Q: What does PBE give for Ta3MoW2N6 in P3 (remark: doubtful: it includes the strain energy of another functional's geometry)?
A: The energy of mixing ΔE$_{mix}$ (reference states: TaMoN$_{2}$ and TaWN$_{2}$, both in space group P$\bar{6}$) is -4.165 meV per atom.